crystal; space group; theory; V/N [Å³/atom]
Au5Zn5Ga2; P-1, triclinic; r²SCAN; 16.9
BiMg2HfO6; R3; r²SCAN; 12.0
LiCuPdCl6; P42nm, tetragonal; r²SCAN; 21.1
C12H16ClCuN4O5; P-1, triclinic; r2SCAN+rVV10; 9.8
SmCo3Ga2; P6/mmm; r²SCAN; 15.1
La4SiN2; Cmcm, orthorhombic; r²SCAN; 23.1
Ca2In3Sn4; C2/m, monoclinic; r²SCAN; 27.0
LiAmS2; R-3m, rhombohedral; r²SCAN; 21.3